acetylacetone (enol) adsorbed on α-quartz SiO2(0001) with 9.7 geminal silanols per nm², non-dissociative adsorption, θ = 0.70 nm⁻² by r2SCAN+rVV10 → shortest hydrogen bond (O-H···O, from the surface's H to the acceptor) 1.59 Å, largest change in O-H bond length on adsorption -0.021 Å, largest change in C-O bond length on adsorption 0.014 Å, largest change in C-C bond length on adsorption -0.011 Å